DFT results

Task: estimate the r²SCAN result for AgMgVO4 [Pnma].
Answer: ΔHf -2.2 eV atom⁻¹

Task: estimate the r2SCAN+rVV10 result for triclinic AgTiPS5 [P-1].
Answer: monolayer thickness t (top to bottom atomic plane) 6.38 Å, repeat distance per layer in the bulk 6.65 Å and shortest distance between atoms in adjacent layers 3.37 Å

Q: What does r2SCAN+U give for rhombohedral Sr6YCr(BO3)6 [R-3]?
A: The energy above the hull (EAH) is 0.0 meV per atom and the calculated density is 4.31 g/cm³.

Q: What does r2SCAN+rVV10 give for the (110) face of monoclinic Cu2CdGeTeSe3 [Cm] (top layer half a plane of Te, then Cu, from the bulk band edges)?
A: The conduction band minimum below the vacuum level is 5.2 eV.

Task: estimate the r2SCAN+rVV10 result for a self-localized electron in tetragonal In2TeSe4 [I4/m] (remark: no self-trapped carrier was found).
Answer: polaron binding energy 0.00 eV

Task: estimate the r²SCAN result for the (10-11) face of hexagonal Nb3AlC2 [P63/mmc] (top layer Nb, then C, Al (out of AlC), Nb, Nb, Nb, C (out of AlC) and C).
Answer: vacuum work function 3.5 eV

Task: estimate the r²SCAN result for a neutral Mo vacancy in Mo2N [Pmmn] (site 2a at 0.25 0.25 0.66, Mo-rich).
Answer: formation energy before relaxation 1.87 eV and change in total magnetization 0.0 μB

Task: estimate the r2SCAN with HSE06 band edges result for V_S in tetragonal GeS2 [I-42d].
Answer: number of unpaired electrons in the +2 charge state 0.00, number of unpaired electrons in the 0 charge state 0.00, number of unpaired electrons in the -1 charge state 1 and number of unpaired electrons in the -2 charge state 0.00